formula & symmetry & case & functional & lattice mismatch strain with the SrTiO$_3$(001) substrate at the best simple match [%] & in-plane strain for the best match to the SrTiO$_3$(001) substrate without symmetry breaking [%] & epitaxial strain on SrTiO$_3$(001) (best simple symmetry-preserving lattice match) [%] & minimum matching area on SrTiO$_3$(001) within 2% lattice mismatch [Å²] \\
\hline
CeThO4 & P4/nmm & substrate: SrTiO3(001) & r2SCAN & 0.0 & 0.0 & 0.0 & 15 \\